Calculations on tetragonal Al2 Ga1 In2 N5 (I-4m2) with DFT-r2SCAN yield a transverse elastic wave velocity in the polycrystal of 3.941 km/s and a θ<sub>D</sub>^el of 563.5 K.
With DFT-PBEsol, we obtain for hexagonal Lu2 S1 Te1 (P6<sub>3</sub>/mmc) a transverse elastic wave velocity in the polycrystal of 2.286 km/s and a θ<sub>D</sub>^el of 270.0 K.
With HISS+SOC, we obtain for Mg2HfZrN4 (P2/m) a transverse elastic wave velocity in the polycrystal of 4.588 km/s and a θ<sub>D</sub>^el of 674.6 K.
With DFT-PBEsol, we obtain for tetragonal Co1 Ni6 Zr1 (P4/mmm) a transverse elastic wave velocity in the polycrystal of 3.064 km/s and a θ<sub>D</sub>^el of 451.7 K.
Calculations on rhombohedral F6 Fe1 Mn1 (R-3) (at the lattice parameters of MnNiF<sub>6</sub>) with DFT-PBEsol yield a transverse elastic wave velocity in the polycrystal of 3.066 km/s and a θ<sub>D</sub>^el of 441.9 K.
With DFT-r2SCAN, we obtain for hexagonal Ag1 F2 H1 (P6<sub>3</sub>/mmc) (remark: doubtful: two programs disagree under PBEsol) a transverse elastic wave velocity in the polycrystal of 0.667 km/s and a θ<sub>D</sub>^el of 94.18 K.
Calculations on orthorhombic Al1 As3 Ga4 N2 (Imm2) with DFT-r2SCAN yield a transverse elastic wave velocity in the polycrystal of 3.361 km/s and a θ<sub>D</sub>^el of 429.9 K.
With DFT-r2SCAN, we obtain for CsPbI3 (P4/mbm) a transverse elastic wave velocity in the polycrystal of 1.194 km/s and a θ<sub>D</sub>^el of 108.3 K.
With DFT-PBEsol, we obtain for YSc2InN4 (P2/m) a transverse elastic wave velocity in the polycrystal of 4.611 km/s and a θ<sub>D</sub>^el of 658.4 K.
With DFT-PBEsol, we obtain for orthorhombic Nb2 Rh1 (Fmmm) a transverse elastic wave velocity in the polycrystal of 2.394 km/s and a θ<sub>D</sub>^el of 318.1 K.
Calculations on monoclinic Ag2 Cu1 Rb1 Se2 (C2/m) with DFT-PBEsol yield a transverse elastic wave velocity in the polycrystal of 1.341 km/s and a θ<sub>D</sub>^el of 144.8 K.
With DFT-r2SCAN, we obtain for monoclinic Ag2 As2 Cs3 K1 (Pm) a transverse elastic wave velocity in the polycrystal of 1.256 km/s and a θ<sub>D</sub>^el of 127.6 K.
With DFT-PBEsol, we obtain for trigonal Al2 Fe9 Pt1 (P-3m1) (at the lattice parameters of Fe<sub>9</sub>Al<sub>2</sub>In) a transverse elastic wave velocity in the polycrystal of 2.484 km/s and a θ<sub>D</sub>^el of 361.2 K.
With DFT-HSE06, we obtain for tetragonal Al5 Co1 Rh4 (P4/mmm) a transverse elastic wave velocity in the polycrystal of 3.913 km/s and a θ<sub>D</sub>^el of 551.7 K.
Calculations on Cs2MgGe (Cmcm) with DFT-r2SCAN yield a transverse elastic wave velocity in the polycrystal of 1.207 km/s and a θ<sub>D</sub>^el of 115.2 K.
Calculations on orthorhombic Pb1 Pd1 (Cmcm) with DFT-r2SCAN yield a transverse elastic wave velocity in the polycrystal of 1.418 km/s and a θ<sub>D</sub>^el of 169.9 K.
Calculations on tetragonal F4 Gd3 O2 (I4/mmm) with DFT-r2SCAN yield a transverse elastic wave velocity in the polycrystal of 2.920 km/s and a θ<sub>D</sub>^el of 412.6 K.
Calculations on orthorhombic Cu1 Ga1 Mg1 Ti1 (Pmmm) with DFT-PBEsol yield a transverse elastic wave velocity in the polycrystal of 2.796 km/s and a θ<sub>D</sub>^el of 375.5 K.
With DFT-r2SCAN, we obtain for orthorhombic Ti3 W1 (Immm) a transverse elastic wave velocity in the polycrystal of 2.518 km/s and a θ<sub>D</sub>^el of 328.9 K.
With DFT-r2SCAN, we obtain for orthorhombic Al2 In1 P3 (Imm2) a transverse elastic wave velocity in the polycrystal of 3.730 km/s and a θ<sub>D</sub>^el of 440.7 K.
With HSE03, we obtain for TaIr (Cmcm) a transverse elastic wave velocity in the polycrystal of 2.478 km/s and a θ<sub>D</sub>^el of 325.4 K.
With DFT-PBEsol, we obtain for orthorhombic Al3 As3 In1 N1 (Pmm2) a transverse elastic wave velocity in the polycrystal of 2.923 km/s and a θ<sub>D</sub>^el of 358.8 K.
Calculations on La4Pd3Rh (P-1) (P1 order with 50% unlike pairs) with PET-MAD-S 1.6 (machine-learned potential) yield a transverse elastic wave velocity in the polycrystal of 1.299 km/s and a θ<sub>D</sub>^el of 150.4 K.
With DFT-r2SCAN, we obtain for MgAgAlSe3 (Cm) a transverse elastic wave velocity in the polycrystal of 1.971 km/s and a θ<sub>D</sub>^el of 225.4 K.
With DFT-r2SCAN, we obtain for triclinic Cd3 O8 P2 (P-1) a transverse elastic wave velocity in the polycrystal of 2.118 km/s and a θ<sub>D</sub>^el of 299.9 K.
With DFT-PBEsol, we obtain for tetragonal Cr1 Cu2 Pd5 (I4/mmm) (remark: not the ground state) a transverse elastic wave velocity in the polycrystal of 2.518 km/s and a θ<sub>D</sub>^el of 352.7 K.
With PET-OMat-S (machine-learned potential), we obtain for triclinic Al1 In3 Sc1 Te6 Y1 (P1) a transverse elastic wave velocity in the polycrystal of 1.501 km/s and a θ<sub>D</sub>^el of 156.3 K.
With DFT-PBEsol, we obtain for monoclinic Cs2 I4 Zn1 (P2<sub>1</sub>/m) a transverse elastic wave velocity in the polycrystal of 0.938 km/s and a θ<sub>D</sub>^el of 87.45 K.
With DFT-HSE06, we obtain for Ga2AsP (Pmc21) a transverse elastic wave velocity in the polycrystal of 3.300 km/s and a θ<sub>D</sub>^el of 390.8 K.
Calculations on hexagonal Ba2 Ni1 Pt1 Sb2 (P-6m2) with DFT-PBEsol yield a transverse elastic wave velocity in the polycrystal of 1.790 km/s and a θ<sub>D</sub>^el of 196.4 K.
Calculations on tetragonal Nb1 O2 (I4<sub>1</sub>/amd) with DFT-HSE06 yield a transverse elastic wave velocity in the polycrystal of 4.290 km/s and a θ<sub>D</sub>^el of 628.0 K. In the lab, Nb1 O2 (tetragonal, I41/a) shows a transverse speed of sound of 4.069 km/s (298 K, Hill average from single-crystal constants, ultrasonic pulse) and a Debye temperature of 594.8 K (296 K, from elastic constants, Hill average of measured single-crystal constants).
Calculations on monoclinic Na2 Sb1 Te4 Y1 (P2/m) with DFT-PBEsol yield a transverse elastic wave velocity in the polycrystal of 1.878 km/s and a θ<sub>D</sub>^el of 198.1 K.